a free-standing (-111) film of 2 cation layers cut from monoclinic (P21/c) HfO2, bare; r2SCAN+rVV10 (remark: not checked against measurements); average Bader charge per cation in cation layer 1 from each surface, both sides averaged: 2.63 e
unsupported (111) nanosheet comprising 5 cationic layers of m-Hf0.5Zr0.5O2 (P21/c), alternating Hf/Zr layers, coverage of 1 NH3 per 49 Å² surface cell on each side; r2SCAN+rVV10 (remark: not checked against measurements); average Bader charge per cation in cation layer 1 from each surface, both sides averaged: 2.63 e; average Bader charge per cation in cation layer 2 from each surface, both sides averaged: 2.67 e; average Bader charge per cation in cation layer 3 from each surface, both sides averaged: 2.66 e
freestanding ZrO2 membrane with (110) faces and 6 cation layers, derived from the tetragonal P42/nmc polymorph, indexed with a = 3.6 Å, b = 3.6 Å, c = 5.2 Å, 2 × (O → 2 F) per 26 Å² surface cell on each side; r2SCAN+rVV10 (remark: not checked against measurements; it may have no barrier to the lower form; only metastable); mean cation q_Bader (cation layer 1 from the higher-E_vac face): 2.79 e; mean cation q_Bader (cation layer 2 from the higher-E_vac face): 2.69 e; mean cation q_Bader (cation layer 3 from the higher-E_vac face): 2.69 e; mean cation q_Bader (cation layer 4 from the higher-E_vac face): 2.68 e; mean cation q_Bader (cation layer 5 from the higher-E_vac face): 2.68 e; mean cation q_Bader (cation layer 6 from the higher-E_vac face): 2.78 e